PBEsol run on ZnCu11Y in P-1, No. 2, neutral B interstitial, 26-atom cell finished: density of states within about 0.4 eV of the Fermi level = 0.410 states/eV per atom
LDA run on Ag3AsSe4 in P-43m, No. 215, Ge substituting for As, 1 in 4 finished: density of states within about 0.4 eV of the Fermi level = 0.477 states/eV per atom
SG4 run on Ga2Pt2Ba in I4/mmm, No. 139, Sr substituting for Ba, 1 in 5 finished: density of states within about 0.4 eV of the Fermi level = 0.529 states/eV per atom
optB88-vdW run on Mo2NbTaC4 in Cm, No. 8 finished: density of states within about 0.4 eV of the Fermi level = 0.536 states/eV per atom
r2SCAN run on Ga5Cu6Hf3 in C2/m, No. 12, neutral Ga vacancy (5-fold site), 28-atom cell finished: density of states within about 0.4 eV of the Fermi level = 0.418 states/eV per atom
r2SCAN run on CuLaO3 in Imma, No. 74, Pd substituting for Cu, 1 in 8 finished: density of states within about 0.4 eV of the Fermi level = 0.244 states/eV per atom
optPBE-vdW run on HgCs in P-1, No. 2, Au substituting for Hg (7-fold site), 1 in 16 finished: density of states within about 0.4 eV of the Fermi level = 0.701 states/eV per atom
r2SCAN run on Au5AgGe2 in Amm2, No. 38 finished: density of states within about 0.4 eV of the Fermi level = 0.302 states/eV per atom